Sr5Cr4O9 (Amm2) by r²SCAN+U -> formation energy -2.58 eV per atom
amblygonite (LiAl(PO4)F) by r2SCAN -> formation energy -2.98 eV per atom
Pd3Bi (Pmmn) by r2SCAN -> formation energy -0.24 eV per atom
Li2CuN (P-3m1) by HSE06 -> formation energy -0.30 eV per atom
AlOSCl5 (P21/m) by r²SCAN+D4 -> formation energy -1.22 eV per atom
LaRhZn2 (R-3m), no spin by r2SCAN -> formation energy -0.51 eV per atom
MgBeO2 (I-42d) by PBE0 -> formation energy -2.70 eV per atom
ScAuGe (P63mc) by PBE -> formation energy -0.73 eV per atom
BaHgSe2 (I4/mcm) by r²SCAN+rVV10 -> formation energy -1.32 eV per atom
orthorhombic La2CoO4 by r2SCAN -> formation energy -2.94 eV per atom
ThCoGaH2 (P-6m2) by r²SCAN+rVV10 -> formation energy -0.39 eV per atom
Cs3LiSn4 (Pmmn), no spin by r2SCAN -> formation energy -0.41 eV per atom
Sr2La2MoO8 (P-1) by r2SCAN -> formation energy -3.10 eV per atom
V2O3F (Cmcm) by r²SCAN+U+rVV10 -> formation energy -2.67 eV per atom
Rb3Ca2Br6F (I4/mmm) by r²SCAN+rVV10 -> formation energy -2.37 eV per atom
Sc4PtB2As (I4/mcm) by r2SCAN -> formation energy -0.93 eV per atom